Calculated properties

Ca2Pd [P-62m], wavelength: 633, thickness: 10
functional: DFT (PBEsol)
lowest plasma energy E_p over electric-field directions: 2.55 eV
R(633 nm): 65 %
−ε_1/ε_2 at 633 nm: 0.77
lightness in CIE L*a*b* colour space: 80
a* (CIE 1976 L*a*b*): 1
CIELAB b*: 14

MgAgCd intermetallic [I4mm, no. 107], wavelength: 350, thickness: 10
functional: DFT (PBEsol)
lowest plasma energy E_p over electric-field directions: 6.47 eV
principal plasma energy ratio ħω_p,mid/ħω_p,max: 1
R(350 nm): 79 %
−ε_1/ε_2 at 350 nm: 2.22
lightness in CIE L*a*b* colour space: 87
a* (CIE 1976 L*a*b*): 0.00

Ba₂GaSiC₆ [P-6m2, no. 187], wavelength: 800, thickness: 10
functional: DFT (PBEsol)
lowest plasma energy E_p over electric-field directions: 1.82 eV
R(800 nm): 50 %
−ε_1/ε_2 at 800 nm: 0.22
lightness in CIE L*a*b* colour space: 69
a* (CIE 1976 L*a*b*): 0.00
CIELAB b*: -4

sodium yttrium selenide (NaY₄Se₅) [R-3m, no. 166]
functional: r²SCAN+rVV10
lowest plasma energy E_p over electric-field directions: 0.85 eV
flat-surface absorptance averaged over the solar spectrum: 45 %
−ε_1/ε_2 at 633 nm: 1.19
R(633 nm): 48 %
light transmittance τ_v of a layer of thickness 200 nm under daylight illumination: 10 %
reflectance contrast between polarisations at 633 nm: 28 points

copper(II) sulfide [F-43m, no. 216], wavelength: 1240, thickness: 200
functional: DFT (r2SCAN)
lowest plasma energy E_p over electric-field directions: 5.86 eV
principal plasma energy ratio ħω_p,mid/ħω_p,max: 1
width of the transparency window above the lowest plasmon: 0.08 eV
R(1240 nm): 94 %
−ε_1/ε_2 at 1240 nm: 5.21
lightness in CIE L*a*b* colour space: 90

Rh4GeP [P4/mmm], wavelength: 960, thickness: 10
functional: DFT (r2SCAN)
lowest plasma energy E_p over electric-field directions: 6.85 eV
R(960 nm): 81 %
−ε_1/ε_2 at 960 nm: 1.54
lightness in CIE L*a*b* colour space: 76
a* (CIE 1976 L*a*b*): -6
CIELAB b*: 0.00

barium pernitride [Pnma, no. 62]
functional: r²SCAN+D3
lowest plasma energy E_p over electric-field directions: 3.25 eV
flat-surface absorptance averaged over the solar spectrum: 30 %

cesium palladium phosphide (CsPd₂P₂) [I4/mmm, no. 139], wavelength: 633, thickness: 10
functional: DFT (PBEsol)
lowest plasma energy E_p over electric-field directions: 1.08 eV
width of the transparency window above the lowest plasmon: 0.00 eV
R(633 nm): 26 %
−ε_1/ε_2 at 633 nm: 0.00
lightness in CIE L*a*b* colour space: 68
a* (CIE 1976 L*a*b*): -16

LiPtIn2 [Fm-3m]
functional: DFT (r2SCAN)
lowest plasma energy E_p over electric-field directions: 7.24 eV
flat-surface absorptance averaged over the solar spectrum: 35 %
−ε_1/ε_2 at 633 nm: 0.00
R(633 nm): 38 %

zirconium silicide (Zr₃Si₂) [P4/mbm, no. 127], wavelength: 633, thickness: 10
functional: DFT (PBEsol)
lowest plasma energy E_p over electric-field directions: 3.54 eV
R(633 nm): 52 %
−ε_1/ε_2 at 633 nm: 0.00
lightness in CIE L*a*b* colour space: 75
a* (CIE 1976 L*a*b*): 1
CIELAB b*: 4

bismuth niobium sulfide (BiNbS₂) [P6₃/mmc, no. 194], wavelength: 633, thickness: 10
functional: DFT (PBEsol)
lowest plasma energy E_p over electric-field directions: 1.83 eV
principal plasma energy ratio ħω_p,mid/ħω_p,max: 1
R(633 nm): 46 %
−ε_1/ε_2 at 633 nm: 0.00
lightness in CIE L*a*b* colour space: 72
a* (CIE 1976 L*a*b*): 5

YNbCo₂Ge₂Si₂ [Immm, no. 71], wavelength: 633, thickness: 10
functional: DFT (r2SCAN)
lowest plasma energy E_p over electric-field directions: 2.37 eV
R(633 nm): 48 %
−ε_1/ε_2 at 633 nm: 0.00
lightness in CIE L*a*b* colour space: 74
a* (CIE 1976 L*a*b*): 1
CIELAB b*: 1

yttrium thorium selenide (Y₂ThSe₄) [Cmmm, no. 65]
functional: r²SCAN+rVV10
lowest plasma energy E_p over electric-field directions: 3.46 eV
flat-surface absorptance averaged over the solar spectrum: 60 %
−ε_1/ε_2 at 633 nm: 0.00
R(633 nm): 9 %
light transmittance τ_v of a layer of thickness 200 nm under daylight illumination: 15 %
reflectance contrast between polarisations at 633 nm: 7 points

lithium calcium copper antimonide (LiCa₂CuSb₄) [P-4m2, no. 115]
functional: r²SCAN+rVV10
lowest plasma energy E_p over electric-field directions: 2.55 eV
flat-surface absorptance averaged over the solar spectrum: 36 %
−ε_1/ε_2 at 633 nm: 1.38
R(633 nm): 63 %
light transmittance τ_v of a layer of thickness 10 nm under daylight illumination: 65 %
reflectance contrast between polarisations at 633 nm: 56 points

layered LiTiO2 [R-3m]
functional: DFT (r2SCAN)
lowest plasma energy E_p over electric-field directions: 0.08 eV
flat-surface absorptance averaged over the solar spectrum: 61 %
−ε_1/ε_2 at 633 nm: 0.00
R(633 nm): 37 %
light transmittance τ_v of a layer of thickness 10 nm under daylight illumination: 97 %
reflectance contrast between polarisations at 633 nm: 41 points

Sc2SbO2 [I4/mmm]
functional: r²SCAN+rVV10
lowest plasma energy E_p over electric-field directions: 0.47 eV
flat-surface absorptance averaged over the solar spectrum: 49 %
−ε_1/ε_2 at 633 nm: 0.00
R(633 nm): 26 %
light transmittance τ_v of a layer of thickness 10 nm under daylight illumination: 65 %
reflectance contrast between polarisations at 633 nm: 3 points

RhTe3 [C2/m], wavelength: 633, thickness: 10
functional: DFT (r2SCAN)
lowest plasma energy E_p over electric-field directions: 1.84 eV
principal plasma energy ratio ħω_p,mid/ħω_p,max: 0.66
R(633 nm): 50 %
−ε_1/ε_2 at 633 nm: 0.00
lightness in CIE L*a*b* colour space: 77
a* (CIE 1976 L*a*b*): -1

Sr₃Hg₂ intermetallic [P4/mbm, no. 127]
functional: DFT (r2SCAN)
lowest plasma energy E_p over electric-field directions: 2.67 eV
flat-surface absorptance averaged over the solar spectrum: 29 %
−ε_1/ε_2 at 633 nm: 1.24
R(633 nm): 71 %
light transmittance τ_v of a layer of thickness 10 nm under daylight illumination: 46 %

PdTeBr [P4₂/mmc, no. 131]
functional: r²SCAN+rVV10
lowest plasma energy E_p over electric-field directions: 1.39 eV
flat-surface absorptance averaged over the solar spectrum: 48 %
−ε_1/ε_2 at 633 nm: 0.00
R(633 nm): 57 %
light transmittance τ_v of a layer of thickness 10 nm under daylight illumination: 36 %
reflectance contrast between polarisations at 633 nm: 42 points

BeTi3N4 [R3m]
functional: r²SCAN+rVV10
lowest plasma energy E_p over electric-field directions: 0.90 eV
flat-surface absorptance averaged over the solar spectrum: 50 %
−ε_1/ε_2 at 633 nm: 0.47
R(633 nm): 34 %

hafnium copper silicide (HfCu₂Si₂) [I4/mmm, no. 139], wavelength: 633, thickness: 10
functional: DFT (PBEsol)
lowest plasma energy E_p over electric-field directions: 3.20 eV
principal plasma energy ratio ħω_p,mid/ħω_p,max: 1
R(633 nm): 56 %
−ε_1/ε_2 at 633 nm: 0.00
lightness in CIE L*a*b* colour space: 79
a* (CIE 1976 L*a*b*): 0.00

KNiSe2 [R-3m]
functional: DFT (r2SCAN)
lowest plasma energy E_p over electric-field directions: 0.06 eV
flat-surface absorptance averaged over the solar spectrum: 63 %
light transmittance τ_v of a layer of thickness 200 nm under daylight illumination: 0.0 %

platinum iridium oxide (PtIrO₄) [Fdd2, no. 43], wavelength: 633, thickness: 200
functional: DFT (PBEsol)
lowest plasma energy E_p over electric-field directions: 1.36 eV
principal plasma energy ratio ħω_p,mid/ħω_p,max: 0.82
R(633 nm): 31 %
−ε_1/ε_2 at 633 nm: 0.00
lightness in CIE L*a*b* colour space: 61
a* (CIE 1976 L*a*b*): 5

rubidium selenide (RbSe) [P6₃/m, no. 176]
functional: DFT (r2SCAN)
lowest plasma energy E_p over electric-field directions: 0.16 eV
flat-surface absorptance averaged over the solar spectrum: 77 %